Simulation summary

When the isolated neutral O–Xe diatomic system (spin-polarized (unrestricted), lowest state found) is calculated with scalar-relativistic r²SCAN, the number of excess majority-spin electrons at a distance of 0.2 Å is 2, the number of excess majority-spin electrons at a distance of 0.25 Å is 2, the number of excess majority-spin electrons at a distance of 0.3 Å is 0.00, the number of excess majority-spin electrons at a distance of 0.35 Å is 0.00, the number of excess majority-spin electrons at a distance of 0.4 Å is 0.00 and the number of excess majority-spin electrons at a distance of 0.45 Å is 0.00.

When the isolated neutral Sn–I diatomic system (spin-polarized (unrestricted), lowest state found) is calculated with scalar-relativistic r²SCAN, the number of excess majority-spin electrons at a distance of 1.5 Å is 1, the number of excess majority-spin electrons at a distance of 1.6 Å is 1, the number of excess majority-spin electrons at a distance of 1.8 Å is 1, the number of excess majority-spin electrons at a distance of 2 Å is 1, the number of excess majority-spin electrons at a distance of 2.2 Å is 1 and the number of excess majority-spin electrons at a distance of 2.4 Å is 1.

We ran scalar-relativistic ωB97M-V on the isolated neutral Ti–Sn diatomic system (spin-polarized (unrestricted), lowest state found) (remark: unlike r2SCAN's) and found that its number of excess majority-spin electrons at a distance of 2 Å is 2.

We ran scalar-relativistic CCSD(T) on the isolated neutral Ar–Ba diatomic system (spin-polarized (unrestricted), lowest state found) (remark: unlike r2SCAN's) and found that its number of excess majority-spin electrons at a distance of 1 Å is 0.00, its number of excess majority-spin electrons at a distance of 1.2 Å is 2, its number of excess majority-spin electrons at a distance of 1.3 Å is 2 and its number of excess majority-spin electrons at a distance of 1.5 Å is 0.00.

We ran scalar-relativistic r²SCAN on an isolated pair of neutral Rh and I atoms (lowest electronic state found, spin-unrestricted) (remark: spin-contaminated, so the true ground state's may differ) and found that its number of excess majority-spin electrons at a distance of 0.5 Å is 0.00.

When the isolated neutral Be–Sr diatomic system (spin-polarized (unrestricted), lowest state found) is calculated with scalar-relativistic r²SCAN, the number of excess majority-spin electrons at a distance of 0.8 Å is 2, the number of excess majority-spin electrons at a distance of 0.9 Å is 2, the number of excess majority-spin electrons at a distance of 1 Å is 2, the number of excess majority-spin electrons at a distance of 1.1 Å is 2, the number of excess majority-spin electrons at a distance of 1.2 Å is 2 and the number of excess majority-spin electrons at a distance of 1.3 Å is 2.

When the isolated neutral S–K diatomic system (spin-polarized (unrestricted), lowest state found) is calculated with scalar-relativistic r²SCAN, the number of excess majority-spin electrons at a distance of 0.15 Å is 3, the number of excess majority-spin electrons at a distance of 0.2 Å is 3, the number of excess majority-spin electrons at a distance of 0.25 Å is 3, the number of excess majority-spin electrons at a distance of 0.3 Å is 3, the number of excess majority-spin electrons at a distance of 0.35 Å is 1 and the number of excess majority-spin electrons at a distance of 0.4 Å is 1.

When the isolated neutral Si–Sr diatomic system (spin-polarized (unrestricted), lowest state found) is calculated with scalar-relativistic r²SCAN, the number of excess majority-spin electrons at a distance of 0.5 Å is 2, the number of excess majority-spin electrons at a distance of 0.6 Å is 0.00, the number of excess majority-spin electrons at a distance of 0.7 Å is 2, the number of excess majority-spin electrons at a distance of 0.8 Å is 4, the number of excess majority-spin electrons at a distance of 0.9 Å is 4 and the number of excess majority-spin electrons at a distance of 1 Å is 0.00.

We ran scalar-relativistic CCSD(T) on the isolated neutral Xe–Hf diatomic system (spin-polarized (unrestricted), lowest state found) (remark: unlike r2SCAN's) and found that its number of excess majority-spin electrons at a distance of 1.3 Å is 0.00, its number of excess majority-spin electrons at a distance of 1.4 Å is 2, its number of excess majority-spin electrons at a distance of 1.5 Å is 2 and its number of excess majority-spin electrons at a distance of 1.6 Å is 2.

We ran scalar-relativistic r²SCAN on the isolated neutral Fe–Xe diatomic system (spin-polarized (unrestricted), lowest state found) and found that its number of excess majority-spin electrons at a distance of 1.3 Å is 2, its number of excess majority-spin electrons at a distance of 1.4 Å is 2, its number of excess majority-spin electrons at a distance of 1.5 Å is 2, its number of excess majority-spin electrons at a distance of 1.6 Å is 2, its number of excess majority-spin electrons at a distance of 1.8 Å is 2 and its number of excess majority-spin electrons at a distance of 2 Å is 4.

We ran scalar-relativistic r²SCAN on the isolated neutral Sc–As diatomic system (spin-polarized (unrestricted), lowest state found) and found that its number of excess majority-spin electrons at a distance of 0.6 Å is 2, its number of excess majority-spin electrons at a distance of 0.7 Å is 2, its number of excess majority-spin electrons at a distance of 0.8 Å is 2, its number of excess majority-spin electrons at a distance of 0.9 Å is 2, its number of excess majority-spin electrons at a distance of 1 Å is 2 and its number of excess majority-spin electrons at a distance of 1.1 Å is 2.

When an isolated pair of neutral Al and Ba atoms (lowest electronic state found, spin-unrestricted) is calculated with scalar-relativistic LDA (remark: unlike r2SCAN's), the number of excess majority-spin electrons at a distance of 0.8 Å is 3, the number of excess majority-spin electrons at a distance of 0.9 Å is 3 and the number of excess majority-spin electrons at a distance of 1 Å is 3.

We ran scalar-relativistic r²SCAN on the isolated neutral Li–Ni diatomic system (spin-polarized (unrestricted), lowest state found) and found that its number of excess majority-spin electrons at a distance of 0.3 Å is 1, its number of excess majority-spin electrons at a distance of 0.35 Å is 1, its number of excess majority-spin electrons at a distance of 0.4 Å is 1, its number of excess majority-spin electrons at a distance of 0.45 Å is 1, its number of excess majority-spin electrons at a distance of 0.5 Å is 1 and its number of excess majority-spin electrons at a distance of 0.6 Å is 1.

When the isolated neutral Ca–Ru diatomic system (spin-polarized (unrestricted), lowest state found) is calculated with scalar-relativistic LDA (remark: unlike r2SCAN's), the number of excess majority-spin electrons at a distance of 1.8 Å is 0.00.

When the isolated neutral Be–Cr diatomic system (spin-polarized (unrestricted), lowest state found) is calculated with scalar-relativistic MP2 (remark: unlike r2SCAN's), the number of excess majority-spin electrons at a distance of 0.125 Å is 2, the number of excess majority-spin electrons at a distance of 0.15 Å is 2, the number of excess majority-spin electrons at a distance of 0.2 Å is 2, the number of excess majority-spin electrons at a distance of 0.25 Å is 2, the number of excess majority-spin electrons at a distance of 0.3 Å is 2 and the number of excess majority-spin electrons at a distance of 0.4 Å is 2.

We ran scalar-relativistic r²SCAN on the isolated neutral Co–I diatomic system (spin-polarized (unrestricted), lowest state found) and found that its number of excess majority-spin electrons at a distance of 1.4 Å is 2, its number of excess majority-spin electrons at a distance of 1.5 Å is 2, its number of excess majority-spin electrons at a distance of 1.6 Å is 2, its number of excess majority-spin electrons at a distance of 1.8 Å is 2, its number of excess majority-spin electrons at a distance of 2 Å is 2 and its number of excess majority-spin electrons at a distance of 2.2 Å is 2.

When an isolated pair of neutral Cl and Cd atoms (lowest electronic state found, spin-unrestricted) is calculated with scalar-relativistic r²SCAN, the number of excess majority-spin electrons at a distance of 0.7 Å is 1, the number of excess majority-spin electrons at a distance of 0.8 Å is 1, the number of excess majority-spin electrons at a distance of 0.9 Å is 1, the number of excess majority-spin electrons at a distance of 1 Å is 1, the number of excess majority-spin electrons at a distance of 1.1 Å is 1 and the number of excess majority-spin electrons at a distance of 1.2 Å is 1.

When the isolated neutral Rb–Pd diatomic system (spin-polarized (unrestricted), lowest state found) is calculated with scalar-relativistic r²SCAN, the number of excess majority-spin electrons at a distance of 0.3 Å is 1, the number of excess majority-spin electrons at a distance of 0.35 Å is 1, the number of excess majority-spin electrons at a distance of 0.45 Å is 3, the number of excess majority-spin electrons at a distance of 0.5 Å is 1, the number of excess majority-spin electrons at a distance of 0.6 Å is 1 and the number of excess majority-spin electrons at a distance of 0.7 Å is 1.

We ran scalar-relativistic r²SCAN on the isolated neutral V–In diatomic system (spin-polarized (unrestricted), lowest state found) (remark: spin-contaminated, so the true ground state's may differ) and found that its number of excess majority-spin electrons at a distance of 1.3 Å is 4, its number of excess majority-spin electrons at a distance of 1.4 Å is 4, its number of excess majority-spin electrons at a distance of 1.5 Å is 4 and its number of excess majority-spin electrons at a distance of 1.6 Å is 4.

We ran scalar-relativistic LDA on the isolated neutral Ga–As diatomic system (spin-polarized (unrestricted), lowest state found) (remark: unlike r2SCAN's) and found that its number of excess majority-spin electrons at a distance of 0.5 Å is 0.00.

We ran scalar-relativistic r²SCAN on the isolated neutral Na–Xe diatomic system (spin-polarized (unrestricted), lowest state found) and found that its number of excess majority-spin electrons at a distance of 1.3 Å is 1, its number of excess majority-spin electrons at a distance of 1.4 Å is 1, its number of excess majority-spin electrons at a distance of 1.5 Å is 1, its number of excess majority-spin electrons at a distance of 1.6 Å is 1, its number of excess majority-spin electrons at a distance of 1.8 Å is 1 and its number of excess majority-spin electrons at a distance of 2 Å is 1.

We ran scalar-relativistic Hartree-Fock on the isolated neutral Ni–As diatomic system (spin-polarized (unrestricted), lowest state found) (remark: unlike r2SCAN's) and found that its number of excess majority-spin electrons at a distance of 0.4 Å is 1, its number of excess majority-spin electrons at a distance of 1.4 Å is 3, its number of excess majority-spin electrons at a distance of 1.5 Å is 3, its number of excess majority-spin electrons at a distance of 1.6 Å is 3, its number of excess majority-spin electrons at a distance of 1.8 Å is 3 and its number of excess majority-spin electrons at a distance of 2 Å is 5.

We ran scalar-relativistic r²SCAN on the isolated neutral F–Ru diatomic system (spin-polarized (unrestricted), lowest state found) and found that its number of excess majority-spin electrons at a distance of 1.1 Å is 1, its number of excess majority-spin electrons at a distance of 1.2 Å is 3, its number of excess majority-spin electrons at a distance of 1.3 Å is 3, its number of excess majority-spin electrons at a distance of 1.4 Å is 3, its number of excess majority-spin electrons at a distance of 1.5 Å is 3 and its number of excess majority-spin electrons at a distance of 1.6 Å is 3.

When an isolated pair of neutral Co and Hg atoms (lowest electronic state found, spin-unrestricted) is calculated with scalar-relativistic r²SCAN, the number of excess majority-spin electrons at a distance of 0.35 Å is 1, the number of excess majority-spin electrons at a distance of 0.4 Å is 1, the number of excess majority-spin electrons at a distance of 0.45 Å is 1, the number of excess majority-spin electrons at a distance of 0.5 Å is 1, the number of excess majority-spin electrons at a distance of 0.6 Å is 1 and the number of excess majority-spin electrons at a distance of 0.7 Å is 1.

When the isolated neutral Ga–I diatomic system (spin-polarized (unrestricted), lowest state found) is calculated with scalar-relativistic r²SCAN (remark: spin-contaminated, so the true ground state's may differ), the number of excess majority-spin electrons at a distance of 0.6 Å is 0.00.

We ran scalar-relativistic LDA on the isolated neutral In–Te diatomic system (spin-polarized (unrestricted), lowest state found) (remark: unlike r2SCAN's) and found that its number of excess majority-spin electrons at a distance of 0.8 Å is 1.

We ran scalar-relativistic MP2 on the isolated neutral W–Tl diatomic system (spin-polarized (unrestricted), lowest state found) (remark: unlike r2SCAN's) and found that its number of excess majority-spin electrons at a distance of 1.8 Å is 1.

When the isolated neutral Si–Pd diatomic system (spin-polarized (unrestricted), lowest state found) is calculated with scalar-relativistic LDA (remark: unlike r2SCAN's), the number of excess majority-spin electrons at a distance of 0.5 Å is 0.00, the number of excess majority-spin electrons at a distance of 0.7 Å is 0.00 and the number of excess majority-spin electrons at a distance of 1.3 Å is 0.00.

We ran scalar-relativistic CCSD(T) on the isolated neutral Ta–Bi diatomic system (spin-polarized (unrestricted), lowest state found) (remark: unlike r2SCAN's) and found that its number of excess majority-spin electrons at a distance of 2 Å is 0.00, its number of excess majority-spin electrons at a distance of 2.2 Å is 0.00 and its number of excess majority-spin electrons at a distance of 2.4 Å is 0.00.

We ran scalar-relativistic r²SCAN on the isolated neutral Mg–Rh diatomic system (spin-polarized (unrestricted), lowest state found) and found that its number of excess majority-spin electrons at a distance of 0.5 Å is 1, its number of excess majority-spin electrons at a distance of 0.7 Å is 3, its number of excess majority-spin electrons at a distance of 0.8 Å is 1, its number of excess majority-spin electrons at a distance of 0.9 Å is 1, its number of excess majority-spin electrons at a distance of 1 Å is 1 and its number of excess majority-spin electrons at a distance of 1.1 Å is 1.

When an isolated pair of neutral C and Cd atoms (lowest electronic state found, spin-unrestricted) is calculated with scalar-relativistic r²SCAN, the number of excess majority-spin electrons at a distance of 0.45 Å is 2, the number of excess majority-spin electrons at a distance of 0.5 Å is 2, the number of excess majority-spin electrons at a distance of 0.6 Å is 2, the number of excess majority-spin electrons at a distance of 0.7 Å is 2, the number of excess majority-spin electrons at a distance of 0.8 Å is 2 and the number of excess majority-spin electrons at a distance of 0.9 Å is 2.

We ran scalar-relativistic Hartree-Fock on the isolated neutral B–Cu diatomic system (spin-polarized (unrestricted), lowest state found) (remark: unlike r2SCAN's) and found that its number of excess majority-spin electrons at a distance of 1.5 Å is 2 and its number of excess majority-spin electrons at a distance of 1.6 Å is 2.